Simulation summary

hydroxylated α-cristobalite SiO2(101) (single silanols, 4.9 OH/nm²), band of the O-H stretch of hydrogen-bonded OH bonded to Hf (one mode per cell) at the reacting site after the step O-Hf(C5H5)2Cl* + H2O → O-Hf(C5H5)2(OH)* + HCl (earlier: HfCp2Cl2 binds at O-H and loses Cl as HCl), slab model with a cell area of 1.6 nm²
functional: rev-vdW-DF2
remark: not checked against measurements; the product may have lower forms
infrared intensity (per cell, field normal to the surface): 27 km/mol